Calculated properties

formula, symmetry, functional, result
Rh3PtZn4, "P4/mmm, No. 123", DFT (r2SCAN), product of resistivity and electron mean free path along the least favourable axis 16.5 ×10⁻¹⁶ Ω m²
Ti, "P63/mmc, No. 194", DFT (r2SCAN), product of resistivity and electron mean free path along the least favourable axis 10.0 ×10⁻¹⁶ Ω m²; spin polarization P of the electric current 1 %
Pd3PtZn, C2/c, DFT (r2SCAN), product of resistivity and electron mean free path along the least favourable axis 18.0 ×10⁻¹⁶ Ω m²
ordered PtGa0.75Al0.25, "R3, No. 146", DFT (r2SCAN), product of resistivity and electron mean free path along the least favourable axis 29.2 ×10⁻¹⁶ Ω m²
ScZrIn, "P63/mmc, No. 194", DFT (r2SCAN), product of resistivity and electron mean free path along the least favourable axis 54.7 ×10⁻¹⁶ Ω m²
Ca6Au5Bi, "Cmmm, No. 65", DFT (r2SCAN), product of resistivity and electron mean free path along the least favourable axis 25.7 ×10⁻¹⁶ Ω m²
La5Cu, "C2/m, No. 12", DFT (r2SCAN), product of resistivity and electron mean free path along the least favourable axis 25.2 ×10⁻¹⁶ Ω m²
LaCuAl2Si, "I4mm, No. 107", DFT (r2SCAN), product of resistivity and electron mean free path along the least favourable axis 40.9 ×10⁻¹⁶ Ω m²